When Rb2MoBr5I (I4mm) is calculated with DFT (PBEsol), the density of states within about 0.4 eV of the Fermi level is 0.397 states/eV per atom, the spin polarisation near the Fermi level is 98.36 % and the largest spin moment on one atom is 1.534 μB.
We ran r2SCAN meta-GGA on a neutral Sc-on-Ru antisite (Sc$_{\mathrm{Ru}}$) in ScNbRuRh (#216) (periodic cell with 32 atoms) and found that its density of states within about 0.4 eV of the Fermi level is 0.824 states/eV per atom.
When Zr$_4$Ta$_2$SiC$_4$ (#12) is calculated with SCAN, the density of states within about 0.4 eV of the Fermi level is 0.316 states/eV per atom.
We ran r2SCAN meta-GGA on HfTi2C2N (I4mm) and found that its density of states within about 0.4 eV of the Fermi level is 0.246 states/eV per atom.
When Sc$_6$Sn$_2$S (#164) is calculated with DFT (PBEsol), the density of states within about 0.4 eV of the Fermi level is 1.062 states/eV per atom.
We ran r2SCAN meta-GGA on a Mn-for-vanadium substitution (Mn$_{\mathrm{V}}$) in Ti$_2$VFe (#123) (1 in every 8 substituted) and found that its density of states within about 0.4 eV of the Fermi level is 0.842 states/eV per atom.
When a neutral Mg-on-Ga antisite in MgPdGa (P-6m2) (36-atom cell) is calculated with rev-vdW-DF2, the density of states within about 0.4 eV of the Fermi level is 0.303 states/eV per atom.
We ran r2SCAN+SOC on RuRh$_7$Pt$_4$ (#164) and found that its density of states within about 0.4 eV of the Fermi level is 1.363 states/eV per atom.
We ran HSE06 hybrid DFT on the neutral In self-interstitial (In$_{\mathrm{i}}$) in RuIn$_2$ (#123) (periodic cell with 24 atoms) and found that its density of states within about 0.4 eV of the Fermi level is 0.392 states/eV per atom.
When Sr$_4$CdCuP$_2$As$_2$ (#8) is calculated with r2SCAN meta-GGA, the density of states within about 0.4 eV of the Fermi level is 0.364 states/eV per atom and the energy of mixing from Sr2CuPAs and Sr2CdPAs in the Cmc21 structure is 10.84 meV/atom.
When a neutral Co-on-Ir antisite in W2IrCo (P4/mmm) (32-atom cell) is calculated with SOGGA11, the density of states within about 0.4 eV of the Fermi level is 0.644 states/eV per atom.
We ran vdW-DF-cx on Mg2ScCu (P4mm) and found that its density of states within about 0.4 eV of the Fermi level is 0.640 states/eV per atom.
We ran HSE06 hybrid DFT on a neutral Ir vacancy defect (v$_{\mathrm{Ir}}$) (site 3 of 3) in TiIr$_5$ (#65) (periodic cell with 36 atoms) and found that its density of states within about 0.4 eV of the Fermi level is 0.606 states/eV per atom.
When a neutral Ir-on-Nb antisite (Ir$_{\mathrm{Nb}}$) (site 1 of 2) in Nb$_2$Mo$_4$IrAl (#6) (periodic cell with 32 atoms) is calculated with r2SCAN+SOC, the density of states within about 0.4 eV of the Fermi level is 0.849 states/eV per atom.
We ran AM05 on C substituting for P in Ca2Cu4Si3P (P4mm) (1 in 4) and found that its density of states within about 0.4 eV of the Fermi level is 0.273 states/eV per atom.
We ran HISS on a neutral Hf vacancy defect (v$_{\mathrm{Hf}}$) (site 1 of 3) in Hf$_5$In$_3$ (#65) (periodic cell with 32 atoms) and found that its density of states within about 0.4 eV of the Fermi level is 0.572 states/eV per atom.
When TiPt$_{12}$In$_3$ (#123) is calculated with r2SCAN+rVV10, the density of states within about 0.4 eV of the Fermi level is 0.564 states/eV per atom.
When a Ca-for-Ga substitution (Ca$_{\mathrm{Ga}}$) in B2 CoGa (Ca doping level: 6.25%) is calculated with HSE06 hybrid DFT, the density of states within about 0.4 eV of the Fermi level is 0.267 states/eV per atom.
When a neutral Ga vacancy defect (v$_{\mathrm{Ga}}$) (4-fold site) in SrPtNiGa$_2$ (#129) (periodic cell with 30 atoms) is calculated with r2SCAN meta-GGA, the density of states within about 0.4 eV of the Fermi level is 0.489 states/eV per atom.
We ran HSE06 hybrid DFT on a Cl-for-B substitution (Cl$_{\mathrm{B}}$) (site 1 of 2) in Ta$_3$AlB$_8$ (#191) (Cl doping level: 4.17%) and found that its density of states within about 0.4 eV of the Fermi level is 0.156 states/eV per atom.
When a Pb-for-Sn substitution (Pb$_{\mathrm{Sn}}$) in YZnSn (#194) (1 in every 12 substituted) is calculated with MS-B86bl, the density of states within about 0.4 eV of the Fermi level is 0.194 states/eV per atom.
When ZrTiVN$_3$ (#156) is calculated with r2SCAN meta-GGA, the density of states within about 0.4 eV of the Fermi level is 0.541 states/eV per atom.
We ran r2SCAN meta-GGA on P substituting for N in K3N (P63/mcm) (16.7% P) and found that its density of states within about 0.4 eV of the Fermi level is 0.774 states/eV per atom.
When La$_4$Pt$_3$Zn (#25) is calculated with vdW-DF3-opt1, the density of states within about 0.4 eV of the Fermi level is 0.810 states/eV per atom.